Computed values

Within HSE06-D3(BJ)//r²SCAN+rVV10, the reaction O-H* + HfCp2Me2 → O-Hf(C5H5)2Me* + CH4 (HfCp2Me2 = bis(cyclopentadienyl)dimethylhafnium) on hydroxylated monoclinic ZrO2(-111), with 4.5 bridging OH per nm² (1.33 nm² cell) (remark: r2SCAN+rVV10 missed its lab check on barriers) is found to have a TS energy relative to separated reactants of -0.90 eV. Within r²SCAN-D4//ωB97X-D3(BJ), the gas-phase dissociative electron attachment e⁻ + AsHBr → AsBr + H⁻ (remark: not checked against measurements) is found to have a thermodynamic threshold (T = 0 K) of 2.05 eV. Within r²SCAN ΔSCF on r²SCAN+rVV10 geometries, a Cl atom (bonded to 3 Pt of the surface) of the adsorbed product of the step HfCl4 → HfCl3* + Cl* on clean Pt(111) surface (adsorption density 0.94 nm⁻²) (remark: its lab check passed, but had no case like this; the program warned about the relaxation's electronic state; the product may have lower forms) is found to have a Cl 2p3/2 BE (vs. EF, one-point calibration to experiment) of 198.45 eV. Within ωB97M-V//ωB97X-D3(BJ), the dissociation of gas-phase POCl3⁺ into POCl2⁺ and Cl (remark: not checked against measurements) is found to have a ΔE of dissociation at 0 K of 1.54 eV.